First-principles data

When indium replacing tin in YScPd4Sn2 (R-3m, no. 166) (1 in every 8 substituted) is calculated with r2SCAN+SOC, the average DOS within approximately ±0.4 eV of the Fermi level is 0.468 states/eV per atom. When a neutral oxygen interstitial defect in BaNi4Au8 (I4/mmm, no. 139) (periodic cell with 26 atoms) is calculated with BEEF-vdW, the average DOS within approximately ±0.4 eV of the Fermi level is 0.830 states/eV per atom. We ran DFT-HSE06 on iron replacing nickel (next to 3 Al, 1 Cu, 4 Hf and 3 Ni) in Hf2Ni3CuAl2 (P3m1, no. 156) (8.33% Fe doping) and found that its average DOS within approximately ±0.4 eV of the Fermi level is 0.381 states/eV per atom. When a neutral Si-on-Rh antisite in LaRhSiN (P4/nmm) (32-atom cell) is calculated with r2SCAN+D3(BJ)-ATM, the average DOS within approximately ±0.4 eV of the Fermi level is 0.332 states/eV per atom. We ran HSEsol on a neutral tungsten-site vacancy in WTiC2 (Pmm2, no. 25) (periodic cell with 32 atoms) and found that its average DOS within approximately ±0.4 eV of the Fermi level is 0.434 states/eV per atom. We ran HSEsol on Nb2PdPtGe2 (Pmc21, no. 26) and found that its average DOS within approximately ±0.4 eV of the Fermi level is 0.422 states/eV per atom and its enthalpy of mixing ΔH_mix from the Pnma end members NbPtGe and NbPdGe is -5.248 meV/atom. We ran DFT-PBEsol on a neutral silicon-site vacancy (9-fold site) in Y3GaSi3 (Imm2, no. 44) (periodic cell with 35 atoms) and found that its average DOS within approximately ±0.4 eV of the Fermi level is 0.542 states/eV per atom. When palladium replacing copper in IrRhCuSi (F-43m, no. 216) (1 in every 8 substituted) is calculated with vdW-DF-cx, the average DOS within approximately ±0.4 eV of the Fermi level is 0.519 states/eV per atom. When Ta6W5Mo (Immm, no. 71) is calculated with OFR2, the average DOS within approximately ±0.4 eV of the Fermi level is 0.777 states/eV per atom. When Co substituting for Mn in BaMnRhP2 (I-4m2) (1 in 5) is calculated with DFT-HSE06, the average DOS within approximately ±0.4 eV of the Fermi level is 0.281 states/eV per atom. We ran DFT-HSE06 on TaMo (I4/mmm, no. 139) and found that its average DOS within approximately ±0.4 eV of the Fermi level is 0.536 states/eV per atom. When NiAu4Zn3 (P4/mmm) is calculated with OFR2, the average DOS within approximately ±0.4 eV of the Fermi level is 0.447 states/eV per atom. We ran DFT-PBEsol on AgAu2InSb2 (P-4m2, no. 115) and found that its average DOS within approximately ±0.4 eV of the Fermi level is 0.368 states/eV per atom. We ran DFT-HSE06 on a neutral Ge-on-Sn antisite (site 3 of 5) in Si6GeSn5 (Cm) (36-atom cell) and found that its average DOS within approximately ±0.4 eV of the Fermi level is 0.053 states/eV per atom. We ran DFT-r2SCAN on chromium replacing vanadium in Ti2VO6 (C222, no. 21) (1 in every 4 substituted) and found that its average DOS within approximately ±0.4 eV of the Fermi level is 0.169 states/eV per atom, its electron spin polarization in an energy window around EF is 96.20 %, its total magnetization of the cell is 5 μ_B and its maximum site-projected spin moment is 1.529 μ_B. When In3Te4 (R-3m, no. 166) is calculated with BEEF-vdW, the average DOS within approximately ±0.4 eV of the Fermi level is 0.263 states/eV per atom.